| formula | system | functional | remark | result |
|---|---|---|---|---|
| 1.56 at.% Te-substituted Ge (Fd-3m, impurity density 6.8×10²⁰ cm⁻³) | periodic array of neutral dopants, at the undoped r2SCAN lattice, no spin-orbit coupling, conduction band edge taken at L | TASK on r²SCAN geometries | the same calculation in HSE06 missed its lab check | optical band gap widening of the undoped host with the same number of electrons in the rigid-band model 0.694 eV; electron optical mass (pristine host, rigid-band model, same carrier concentration) 0.194 m_e; unscreened plasma frequency ħω_p (rigid-band model of the undoped host, same electron density) 3.11 eV |
| CH2CHCH2(ads) on Ir(111) | 1.03 nm² cell | rev-vdW-DF2 | lies above a mixture of thinner and denser layers in rev-vdW-DF2 | average formation energy per adsorbed species at 5.8 per square nanometre, relative to CH4 and H2 in the gas phase 2.71 eV |